{"formula": "PbKBr3", "sg": "#161", "xc": "HSE06", "computed electronic band gap [eV]": 3.27}